Task: estimate the result of a mean-field microkinetic model on RPBE//rev-vdW-DF2 (worse than guessing on published processes) for thermal ALD of TiSi2 on Si/Ti-terminated C54-TiSi2(131) (axes a < b < c) from Ti(N(CH3)2)4, then SiH3CH3 (doses: 10 Pa for 2 s then 100 Pa for 10 s, with 5 s purges) (remark: this model missed its lab check; the model has no sink for the precursor's carbon, so any that stays limits growth; saturation is unsure, as dense layers rebuild the surface; no growth of TiSi2, with solid SiC favoured; that may be false, as this functional puts deposition too far uphill).
Answer: net Si atom uptake per ALD cycle at 100 °C 0.00 atoms/nm² and net Ti atom uptake per ALD cycle at 100 °C 0.00 atoms/nm²

Q: What does a mean-field microkinetic model on optB88-vdW//rev-vdW-DF2 (worse than guessing on published processes) give for the thermal ALD process Ti(CH3CH(CH3)O)4 → SiH3Cl for Ti5Si3 on Ti5Si3(0001) with mixed Si/Ti termination (doses: 10 Pa for 2 s then 100 Pa for 10 s, with 5 s purges) (remark: this model missed its lab check; the model has no sink for the precursor's carbon, so any that stays limits growth; no growth of Ti5Si3; that may be false, as this functional puts deposition too far uphill)?
A: The net Si atom uptake per ALD cycle at 200 °C is -0.019 atoms/nm² and the net Ti atom uptake per ALD cycle at 200 °C is -0.031 atoms/nm².